DFT results

r2SCAN run on BeSO4 (space group I-4) finished: energy offset between the first and second valence bands = 0.00 eV